Relaxed structures from a DFT study of the gas-phase reaction Hf(N(CH3)2)3Cp + Si(NH2)4 → Hf(N(CH3)2)2(NH2)Cp + Si(NH2)3(N(CH3)2); second reactant: a molecular model of an amino group, surface modeled: silicon nitride

They can include metastable forms and fragments. Learned potentials proposed many of the starting structures.

A free molecule (9 C, 19 H, 1 Hf and 3 N atoms, singlet), relaxed in ωB97X-D3(BJ):
32
pbc="F F F"
Hf 0.151 -0.215 0.452
C -2.493 -0.946 -0.434
H -1.8 -1.804 -0.513
H -2.944 -0.812 -1.438
H -3.299 -1.242 0.265
N -1.792 0.25 0.007
C -2.673 1.39 0.071
H -2.128 2.294 0.377
H -3.501 1.235 0.793
H -3.139 1.6 -0.913
C 2.131 -1.462 -1.463
H 2.51 -1.694 -0.453
H 2.885 -0.823 -1.969
H 2.087 -2.42 -2.019
N 0.833 -0.824 -1.386
C 0.29 -0.518 -2.691
H -0.693 -0.033 -2.593
H 0.947 0.165 -3.267
H 0.159 -1.433 -3.304
C 1.932 1.529 0.586
H 2.602 1.612 -0.27
C 0.701 2.217 0.753
H 0.265 2.924 0.047
C 0.141 1.82 1.996
H -0.808 2.159 2.411
C 1.013 0.877 2.588
H 0.855 0.368 3.538
C 2.12 0.695 1.716
H 2.961 0.021 1.884
N 0.234 -1.969 1.546
H -0.052 -2.865 1.173
H 0.506 -2.1 2.509

The reactants' complex (11 C, 31 H, 1 Hf, 7 N and 1 Si atoms, singlet), relaxed in ωB97X-D3(BJ):
51
pbc="F F F"
Hf 0.824 -0.037 0.829
C 3.464 0.038 2.249
H 4.475 -0.297 1.942
H 3.319 1.046 1.82
H 3.472 0.145 3.354
N 2.432 -0.867 1.79
C 2.573 -2.199 2.333
H 1.759 -2.846 1.972
H 2.539 -2.202 3.443
H 3.535 -2.663 2.037
C 3.06 0.447 -1.237
H 3.475 -0.314 -0.56
H 3.065 0.024 -2.262
H 3.756 1.311 -1.24
N 1.721 0.834 -0.825
C 1.188 1.836 -1.726
H 1.226 1.492 -2.78
H 0.135 2.059 -1.505
H 1.762 2.785 -1.68
C -1.377 -2.434 0.495
H -1.179 -3.391 1.019
H -1.947 -2.681 -0.423
H -2.03 -1.825 1.136
N -0.151 -1.733 0.183
C 0.667 -2.499 -0.749
H 0.156 -2.644 -1.721
H 0.916 -3.5 -0.346
H 1.62 -1.984 -0.955
C -0.64 2.005 1.171
H -0.772 2.692 0.337
C 0.398 2.063 2.14
H 1.196 2.806 2.177
C 0.208 0.991 3.047
H 0.844 0.752 3.9
C -0.93 0.26 2.625
H -1.323 -0.636 3.105
C -1.461 0.891 1.467
H -2.327 0.557 0.892
N -3.953 -0.105 -0.922
H -3.98 -1.112 -0.963
H -4.846 0.27 -0.637
Si -3.031 0.744 -2.111
N -1.605 -0.194 -2.236
H -0.924 0.033 -2.944
H -1.159 -0.587 -1.416
N -3.532 0.93 -3.745
H -3.472 0.151 -4.381
H -4.299 1.542 -3.974
N -3.069 2.359 -1.518
H -2.736 3.128 -2.076
H -3.038 2.559 -0.532
